Computed values

tetragonal LaRu₂P₂ (I4/mmm), (110)-plane biaxial strain: -1.2%; CHGNet 0.3.0 (machine-learned potential); energy relative to the unstrained structure: 1.981 meV per atom; average in-plane stress (tensile positive): -1.609 GPa
monoclinic PbBi (C2/m), biaxially strained by +1.6% in the (001) plane, cell otherwise fixed; PET-OMAD-S (machine-learned potential) (remark: doubtful: it relaxed to a cell whose proportions differ from the given one's by over 8%); energy relative to the unstrained structure: 5.051 meV per atom; average in-plane stress (tensile positive): 1.454 GPa
orthorhombic Mo₃SnS₄Se₄ (Pmm2), (010)-plane biaxial strain: -1.5%; PBE+D3(BJ) (remark: doubtful); energy relative to the unstrained structure: 4.997 meV per atom
tetragonal Co₂NiSi₆ (I4/mmm), (001)-plane biaxial strain: -2%; PET-OMat-S (machine-learned potential); energy relative to the unstrained structure: 5.917 meV per atom; average in-plane stress (tensile positive): -3.668 GPa
rhombohedral LiOsO₃ (R3̄c), biaxially strained by +3% in the (101̄0) plane, cell otherwise fixed; PET-MAD-S 1.6 (machine-learned potential); energy relative to the unstrained structure: 19.34 meV per atom; average in-plane stress (tensile positive): 10.06 GPa
WMoTe4, sheet, +0.8% biaxial strain in its plane; DFT-r2SCAN; energy relative to the unstrained structure: 1.583 meV per atom; average in-plane stress σ_2D (+ tensile, − compressive): 0.854 N/m
hexagonal Mn₅Si₃ (P6₃/mcm), uniaxial [112̄0] strain of +2%, laterally clamped; MACE-MPA-0 (machine-learned potential); energy relative to the unstrained structure: 3.591 meV per atom; axial stress under uniaxial loading (tensile positive): 4.679 GPa
rhombohedral Cs₆OCl₄ (R3̄c), uniaxial strain ∥ [0001]: +1%; DFT-PBEsol; energy relative to the unstrained structure: 0.262 meV per atom; axial stress under uniaxial loading (tensile positive): 0.227 GPa
GeSe, two-dimensional structure, +1.5% equibiaxial in-plane strain; DFT-PBE; energy relative to the unstrained structure: 2.762 meV per atom; average in-plane stress σ_2D (+ tensile, − compressive): 0.657 N/m
orthorhombic Pb₂ZrTiO₆ (Amm2), uniaxial strain ∥ [010]: -1%; DFT-PBE; energy relative to the unstrained structure: 0.327 meV per atom; axial stress under uniaxial loading (tensile positive): -0.987 GPa
BiSbSe3, sheet, +1.2% biaxial strain in its plane; DFT-PBE; energy relative to the unstrained structure: 1.922 meV per atom; average in-plane stress σ_2D (+ tensile, − compressive): 0.965 N/m
cubic CsPbBr₃ (Pm3̄m), (001)-plane biaxial strain: +1.5%; DFT-PBE (remark: doubtful); energy relative to the unstrained structure: 2.592 meV per atom
SnSi3CGe3 (Cm), +1% biaxial strain in the (100) plane; PET-OMat-S (machine-learned potential); energy relative to the unstrained structure: 2.316 meV per atom; average in-plane stress (tensile positive): 1.802 GPa
orthorhombic PtNi₃ (Cmmm), +4.5% shear deformation between [010] and [100]; MACE-MPA-0 (machine-learned potential); energy relative to the unstrained structure: 9.910 meV per atom; shear stress τ: 5.727 GPa
rhombohedral Co₃Ge₂Se₂ (R3̄m), uniaxial strain ∥ [0001]: +2.4%; PET-OMat-S (machine-learned potential); energy relative to the unstrained structure: 2.916 meV per atom; axial stress under uniaxial loading (tensile positive): 2.448 GPa
orthorhombic ordered Si₀.₅Ge₀.₅ (Ama2), uniaxial strain ∥ [100]: -1.6%; DFT (LDA); energy relative to the unstrained structure: 2.662 meV per atom; axial stress under uniaxial loading (tensile positive): -2.609 GPa
orthorhombic CuSn₄ (Ccce), (010)-plane biaxial strain: +1.5%; MACE-MPA-0 (machine-learned potential); energy relative to the unstrained structure: 2.441 meV per atom; average in-plane stress (tensile positive): 1.012 GPa
monoclinic CdHg₂Zn₃O₆ (Cm), (100)-plane biaxial strain: +3%; DFT-PBEsol; energy relative to the unstrained structure: 7.685 meV per atom; average in-plane stress (tensile positive): 3.022 GPa
cubic GaSb, biaxially strained by +2% in the (001) plane, cell otherwise fixed; PET-MAD-S 1.6+D3(BJ) (machine-learned potential); energy relative to the unstrained structure: 7.838 meV per atom; average in-plane stress (tensile positive): 2.095 GPa
hexagonal BN (P6₃/mmc), biaxially strained by +3.6% in the (0001) plane, cell otherwise fixed; optB88-vdW; energy relative to the unstrained structure: 71.05 meV per atom; average in-plane stress (tensile positive): 32.56 GPa
Ba2ZrTiO6 (P4mm), +2% biaxial strain in the (001) plane, other dimensions held; rigid-ion Morse (force field) (remark: doubtful); energy relative to the unstrained structure: 12.95 meV per atom; average in-plane stress (tensile positive): 7.119 GPa
WMoS4, sheet, +1% biaxial strain in its plane; MACE-MPA-0+D3(BJ) (machine-learned potential); energy relative to the unstrained structure: 3.490 meV per atom; average in-plane stress σ_2D (+ tensile, − compressive): 1.881 N/m
orthorhombic TiVO₄ (Cmmm), uniaxial strain ∥ [001]: -3%; SevenNet-l3i5 (machine-learned potential); energy relative to the unstrained structure: 6.903 meV per atom; axial stress under uniaxial loading (tensile positive): -6.898 GPa
orthorhombic Fe₂CoNi₃B₆ (Amm2), biaxially strained by -2.25% in the (010) plane, cell otherwise fixed; SevenNet-l3i5 (machine-learned potential); energy relative to the unstrained structure: 16.54 meV per atom; average in-plane stress (tensile positive): -15.52 GPa
CuPt-ordered In₀.₅Ga₀.₅P, biaxially strained by +2% in the (0001) plane, cell otherwise fixed; DFT-PBE; energy relative to the unstrained structure: 8.651 meV per atom; average in-plane stress (tensile positive): 2.897 GPa
orthorhombic PtNiGeSi (Pmc2₁), +1.5% shear deformation between [001] and [100]; MACE-MPA-0 (machine-learned potential); energy relative to the unstrained structure: 0.790 meV per atom; shear stress τ: 1.166 GPa
orthorhombic HfTa₂NbO₈ (Imm2), uniaxial strain ∥ [010]: -2%; MACE-MPA-0 (machine-learned potential); energy relative to the unstrained structure: 4.390 meV per atom; axial stress under uniaxial loading (tensile positive): -5.481 GPa
monoclinic ZnSiO₃ (Cm), uniaxial strain ∥ [001]: +2%; rigid-ion Morse (force field); energy relative to the unstrained structure: 1.548 meV per atom; axial stress under uniaxial loading (tensile positive): 2.468 GPa
ZnIn2Se4 (I-4), +2.25% biaxial strain in the (001) plane; PET-OMAD-S (machine-learned potential); energy relative to the unstrained structure: 3.693 meV per atom; average in-plane stress (tensile positive): 0.971 GPa
trigonal Ru₆Ir (P3̄m1), biaxially strained by +1.6% in the (101̄0) plane, cell otherwise fixed; GFN1-xTB (tight binding); energy relative to the unstrained structure: 12.04 meV per atom; average in-plane stress (tensile positive): 7.341 GPa
rhombohedral Zn₂HfSnO₆ (R3), (112̄0)-plane biaxial strain: -2.4%; SevenNet-0 (machine-learned potential); energy relative to the unstrained structure: 11.32 meV per atom; average in-plane stress (tensile positive): -6.555 GPa
HfCo6Ge6 (P6/mmm), -1.2% biaxial strain in the (0001) plane; PET-OMat-S (machine-learned potential); energy relative to the unstrained structure: 4.256 meV per atom; average in-plane stress (tensile positive): -4.449 GPa